Computed values

Calculations on yttrium substituting for strontium in Ba₅Sr₄Ca₄ [P1̄, No. 2] (substitution level 1/8) with BEEF-vdW yield a density of states within about 0.4 eV of the Fermi level of 1.475 states/eV per atom.

With PBEsol+DMFT, we obtain for Zr₆TiVN₂ [Cm, No. 8] a largest lasting moment of a d shell in the paramagnet of 0.482 μB, a largest instantaneous moment of a d shell of 1.939 μB and a mass enhancement of the quasiparticles of 1.137.

Calculations on CaPdNi₂ [R3̄m, No. 166] with r2SCAN yield a lattice constant a of 5.020 Å and a lattice constant c of 25.67 Å.

With SCAN+rVV10, we obtain for bromine substituting for oxygen in rhombohedral LaAlO₃ (substitution level 1/24) (remark: doubtful: it includes the strain energy of another functional's geometry) a substitution energy of 9.4 eV.